DFT results

We ran r²SCAN+rVV10 on AcCaKCl6 (space group P-31c, No. 163) and found that its field gradient Vzz (K) is 0.58 ×10²¹ V/m², its field gradient's asymmetry (K) is 0.00, its quadrupole coupling size (K) is 0.840 MHz, its highest NQR line (K) is 0.420 MHz, its field gradient Vzz (Ca) is 0.43 ×10²¹ V/m² and its field gradient's asymmetry (Ca) is 0.00.